We ran LDA on KSrSiO3F in P-6m2 and found that its formation enthalpy is -3.07 eV/atom.
We ran PET-OMat-S (machine-learned potential) on NbCrW in P-4m2 and found that its formation enthalpy is 0.07 eV/atom.